* B in place of one Ti atom 3.1 Å below the Si/Ti-terminated TiSi(210) surface, axes b < c < a, B relaxes off the site: rev-vdW-DF2 (remark: metastable, as the impurity lies lower away from the site) height h of B above the top atoms of the bare surface -3.46 Å, B displacement from the ideal lattice site 1.04 Å, shortest d(B–Si) 1.96 Å, shortest d(B–Ti) 2.35 Å, net charge on boron (Bader partitioning) -1.46 e, greatest distance moved by a host atom 1.05 Å